{"formula": "Pd2Pt5Sn", "sg": "No. 55", "xc": "r²SCAN", "real part of the dielectric function at 633 nm": -13, "imaginary part of the dielectric function at 633 nm": 22}